Simulation summary

[r²SCAN+rVV10] Fe5Co2Ni5 [C2/m, #12]: net spin moment = 1.79 μB/atom
[WC] Mn2RuSn [F-43m, #216], parallel (FM) spin order: cell volume per atom = 15.1 Å^3/atom
[r2SCAN] NbFeIrNi [Pmmm, #47], parallel (FM) spin order: electronic density of states near the Fermi level (within about 0.4 eV) = 0.468 states/eV per atom, degree of spin polarisation around EF = -44.01 %, maximum spin magnetic moment on a single atom = 2.423 μB
[r2SCAN] Y4IrO3 [Cmmm, #65]: electronic density of states near the Fermi level (within about 0.2 eV) = 0.591 states/eV per atom